First-principles data

Ga5N2PAs2 (space group R3m) / DFT (PBEsol) / mean atomic volume: 17.4 Å3/atom